optB88-vdW run on Ir-Rh-Al compound IrRhAl₂ (P4/mmm), (110) surface plane, 6.3 Å thin film finished: average DOS within approximately ±0.2 eV of the Fermi level = 0.466 states/eV per atom
PW91 run on Li-Ni-Cd-In compound LiNiCdIn (F4̄3m), (110) surface plane, 6.8 Å thin film finished: average DOS within approximately ±0.2 eV of the Fermi level = 0.508 states/eV per atom
DFT-PBEsol run on WMoGe2 (P-3m1), (10-10) surface, 10.9 Å film finished: average DOS within approximately ±0.2 eV of the Fermi level = 0.705 states/eV per atom
DFT-PBEsol run on Ti-Rh compound TiRh (R3̄m), (112̄0) surface plane, 5.9 Å thin film finished: average DOS within approximately ±0.2 eV of the Fermi level = 1.038 states/eV per atom
DFT (LDA) run on Pd-Au compound PdAu, (112̄0)-oriented film, slab thickness ca. 8 Å, Miller indices {110} referred to the underlying cubic lattice finished: average DOS within approximately ±0.2 eV of the Fermi level = 1.021 states/eV per atom
DFT-PBE run on Ti3MoCo2 (Fmm2), (110) surface, 4.3 Å film finished: average DOS within approximately ±0.2 eV of the Fermi level = 1.206 states/eV per atom
PBE+D3(BJ) run on NbSSe (Pm), sheet, 1 layer finished: average DOS within approximately ±0.2 eV of the Fermi level = 0.779 states/eV per atom
DFT-r2SCAN run on Ir-Co-Ni compound IrCo₂Ni (Pmmm), (110) surface plane, 8.4 Å thin film (remark: not the ground state) finished: average DOS within approximately ±0.2 eV of the Fermi level = 1.058 states/eV per atom, spin polarisation in the vicinity of the Fermi level = -69.89 %, maximum site-projected spin moment = 2.090 μ_B
DFT-PBEsol run on Fe-Ni compound Fe₂Ni₃, (001)-oriented film, slab thickness ca. 13 Å, Miller indices {110} referred to the underlying cubic lattice finished: average DOS within approximately ±0.2 eV of the Fermi level = 0.983 states/eV per atom, spin polarisation in the vicinity of the Fermi level = -67.53 %, maximum site-projected spin moment = 2.730 μ_B
vdW-DF2 run on alpha-Cr, (001) surface plane, 12.7 Å thin film (remark: doubtful) finished: average DOS within approximately ±0.2 eV of the Fermi level = 0.527 states/eV per atom, spin polarisation in the vicinity of the Fermi level = 12.80 %, maximum site-projected spin moment = 2.631 μ_B
r²SCAN+SOC run on Ti₃WCN (Imm2) finished: average DOS within approximately ±0.2 eV of the Fermi level = 0.391 states/eV per atom
DFT-PBE run on Pt-Au compound PtAu (P6̄m2), (112̄0) surface plane, 7.0 Å thin film finished: average DOS within approximately ±0.2 eV of the Fermi level = 0.692 states/eV per atom
DFT-PBE run on Ta-Co compound Ta₂Co (I4/mcm), (101) surface plane, 5.8 Å thin film finished: average DOS within approximately ±0.2 eV of the Fermi level = 1.288 states/eV per atom
DFT-PBEsol run on Pt-Ni compound PtNi₂ (Immm) finished: average DOS within approximately ±0.2 eV of the Fermi level = 1.542 states/eV per atom, ⟨v_F⟩ = 2.626 10⁵ m/s, spin polarisation in the vicinity of the Fermi level = -71.69 %, maximum site-projected spin moment = 0.740 μ_B
DFT (LDA) run on ZrMoN₂ (zirconium molybdenum nitride) (P6̄m2) finished: average DOS within approximately ±0.2 eV of the Fermi level = 0.538 states/eV per atom, ⟨v_F⟩ = 2.582 10⁵ m/s
PBE+rVV10L run on ordered NiGe₀.₅Si₀.₅ (P2₁/m) finished: average DOS within approximately ±0.2 eV of the Fermi level = 0.318 states/eV per atom
DFT-PBEsol run on Ru (Fm3̄m), (001) surface plane, 13.2 Å thin film finished: average DOS within approximately ±0.2 eV of the Fermi level = 1.332 states/eV per atom
DFT-r2SCAN run on beta-SrSi₂ (I4₁/amd), (110) surface plane, 14.0 Å thin film finished: average DOS within approximately ±0.2 eV of the Fermi level = 0.320 states/eV per atom
DFT-PBE run on CaF2-type CoSi₂ finished: average DOS within approximately ±0.2 eV of the Fermi level = 0.350 states/eV per atom, ⟨v_F⟩ = 7.389 10⁵ m/s
r²SCAN+rVV10 run on TaAsP (C2/m), (010) surface, 10.0 Å film finished: average DOS within approximately ±0.2 eV of the Fermi level = 0.246 states/eV per atom
PBE+rVV10L run on HfTi2 (P-6m2) finished: average DOS within approximately ±0.2 eV of the Fermi level = 1.031 states/eV per atom
DFT-PBE run on VWN₂ (vanadium tungsten nitride) (Imm2), (100) surface plane, 4.2 Å thin film finished: average DOS within approximately ±0.2 eV of the Fermi level = 0.923 states/eV per atom
DFT (LDA) run on Cu2Sb-type Fe₂As, (100) surface plane, 9.2 Å thin film finished: average DOS within approximately ±0.2 eV of the Fermi level = 1.021 states/eV per atom, spin polarisation in the vicinity of the Fermi level = -49.28 %, maximum site-projected spin moment = 2.655 μ_B
PW91 run on Cu-Au-Sn compound CuAuSn, (001)-oriented film, t_film ≈ 13 Å, surface ∥ parent {001}_tet finished: average DOS within approximately ±0.2 eV of the Fermi level = 0.404 states/eV per atom
DFT-PBEsol run on MnP (manganese phosphide), (001)-oriented film, around 9 angstroms thick, outermost phosphorus swapped out for boron (remark: doubtful: the cells may be in different spin or electronic states, so their differences needn't come from the stated change) finished: average DOS within approximately ±0.2 eV of the Fermi level = 0.636 states/eV per atom, spin polarisation in the vicinity of the Fermi level = -28.25 %, maximum site-projected spin moment = 1.727 μ_B
DFT-PBEsol run on VO₂(R), (001) surface plane, 6.8 Å thin film finished: average DOS within approximately ±0.2 eV of the Fermi level = 0.627 states/eV per atom
rev-vdW-DF2 run on PdTe2 (P-3m1), (10-10) surface, 14.2 Å film finished: average DOS within approximately ±0.2 eV of the Fermi level = 0.396 states/eV per atom
DFT (LDA) run on TiMoN₂ (titanium molybdenum nitride) (P6̄m2), (112̄0) surface plane, 4.3 Å thin film finished: average DOS within approximately ±0.2 eV of the Fermi level = 0.868 states/eV per atom
DFT-PBE run on AlB2-type CaGa₂ (P6/mmm) finished: average DOS within approximately ±0.2 eV of the Fermi level = 0.488 states/eV per atom, ⟨v_F⟩ = 5.731 10⁵ m/s
DFT-r2SCAN run on TiNiSi₄ (titanium nickel silicide) (P4/mmm), (101) surface plane, 9.5 Å thin film finished: average DOS within approximately ±0.2 eV of the Fermi level = 0.397 states/eV per atom
DFT-PBEsol run on Ru-Ni-Al compound RuNiAl₂ (P4/mmm), (110) surface plane, 10.5 Å thin film finished: average DOS within approximately ±0.2 eV of the Fermi level = 0.526 states/eV per atom
DFT (LDA) run on HfTaC₂ (hafnium tantalum carbide) (P4/mmm) finished: average DOS within approximately ±0.2 eV of the Fermi level = 0.262 states/eV per atom, ⟨v_F⟩ = 8.097 10⁵ m/s